Calculated properties

| formula | system | theory | remark | result |
|---|---|---|---|---|
| gaseous SiF3(NHMe) | name: trifluoro(methylamino)silane | G0W0@ωB97X-D3(BJ)//ωB97X-D3(BJ) | not checked against measurements | negative of the energy of occupied level 10 relative to vacuum, counted from the highest, degenerate levels grouped 20.1 eV; negative of the energy of occupied level 11 relative to vacuum, counted from the highest, degenerate levels grouped 22.9 eV; negative of the energy of occupied level 12 relative to vacuum, counted from the highest, degenerate levels grouped 28.4 eV; negative of the energy of occupied level 13 relative to vacuum, counted from the highest, degenerate levels grouped 37.6 eV; negative of the energy of occupied level 14 relative to vacuum, counted from the highest, degenerate levels grouped 38.4 eV |
| gaseous P(NH2)3 | name: triaminophosphine | G0W0@ωB97X-D3(BJ)//ωB97X-D3(BJ) | not checked against measurements | negative of the energy of occupied level 10 relative to vacuum, counted from the highest, degenerate levels grouped 26.6 eV; negative of the energy of occupied level 11 relative to vacuum, counted from the highest, degenerate levels grouped 28.1 eV |
| gaseous c-C6H12 | name: cyclohexane | G0W0@ωB97X-D3(BJ)//ωB97X-D3(BJ) | not checked against measurements | negative of the energy of occupied level 10 relative to vacuum, counted from the highest, degenerate levels grouped 23.6 eV; negative of the energy of occupied level 11 relative to vacuum, counted from the highest, degenerate levels grouped 26.0 eV |